First-principles data

Na2CaVO(PO4)2 [Pnma] / r2SCAN+U / Vzz(Na) -1.04 ×10²¹ V/m² / (Vxx − Vyy)/Vzz at the Na site 0.48 / magnitude of e²qQ/h at the Na site 2.61 MHz / highest pure quadrupole resonance frequency of sodium 1.35 MHz / Vzz(Ca) -3.41 ×10²¹ V/m² / (Vxx − Vyy)/Vzz at the Ca site 0.63